First-principles data

| compound | space group | method | remark | result |
|---|---|---|---|---|
| LiSr2AgO4 | P4/mmm | SG4 | - | polycrystalline shear modulus in the Voigt-Reuss-Hill approximation 50.15 GPa; Hill Young's modulus E_H 127.5 GPa; elastic constant C11 233.4 GPa; elastic constant C12 48.07 GPa; elastic constant C13 31.33 GPa |
| La2AgCu | Amm2 | DFT-PBEsol | without LO-TO splitting | maximum zone-center phonon frequency (no LO-TO splitting) 143 cm^-1 |